Calculated properties

- wurtzite CdSe in P63mc: OFR2 E_form -0.7 eV/atom; vs experimental value: formation enthalpy -146.2 kJ/mol, or -0.7576 eV/atom (α, 298.15 K, vapour pressure)
- orthorhombic PRe₂ in Pnma: rev-vdW-DF2 E_form -0.3 eV/atom
- α-C₂Gd: BEEF-vdW, with its ensemble's spread E_form -0.2 eV/atom; vs experimental value: formation enthalpy -25 kcal/mol (298 K)
- orthorhombic PdSe2 in Pbca: BLYP (remark: it relaxed far from the starting structure) E_form -0.3 eV/atom